methylated amorphous SiO$_{2}$ with 2.8 × 10¹⁴ Si-CH$_{3}$/cm² and 1.4 × 10¹⁴ OH/cm² (SiOCH model), reaction Mo(PhEt)2 → Mo(PhEt)* + PhEt (Mo(PhEt)2 = bis(ethylbenzene)molybdenum), 1.45 nm² cell, gas at 10 Pa; transition-state theory on rev-vdW-DF2//r2SCAN+rVV10 (remark: this method missed its lab check on sticking probabilities; a higher saddle may lie on the way; a lower path may exist; an approximate top, which may be no true saddle; one patch of a glass that a learned potential made; the saddle covers only part of the step; the saddle may be that of another motion; the slab may have a lower form; with estimated vibrations); log10 k$_{fwd}$ (k$_{fwd}$ in s⁻¹, adsorbed reactant) at 250 °C -10.0
InGaZnO$_{4}$ (P2/m), substitutional P impurity at the O site, with its cations ordered, on the O site with 3 In + 1 Zn neighbours at a mean 2.12 Å, net spin 0 μB at charge +7 and 1 μB at charge +6, in a metastable form at charge +6; DD-r2SCAN (remark: it has rearranged away from the named sites; one charge is never the lowest (negative U); an unsure charge correction); (6+/7+) defect level above the top of the valence band 2.21 eV; (6+/7+) defect level below the bottom of the conduction band 1.87 eV